Task: estimate the r2SCAN meta-GGA result for the (110) surface of Ca3AgIn2 [P4/mmm] (5.2 Å film) (remark: doubtful).
Answer: density of states N(E) averaged over approximately E_F ± 0.2 eV 0.501 states/eV per atom

Q: What does DFT-LDA give for the CrPd2Au6(100) surface [C2/m] (11.5 Å film) (remark: not the ground state)?
A: The density of states N(E) averaged over approximately E_F ± 0.2 eV is 0.511 states/eV per atom, the spin polarization near the Fermi level is 35.43 % and the maximum spin magnetic moment on a single atom is 3.646 μ_B.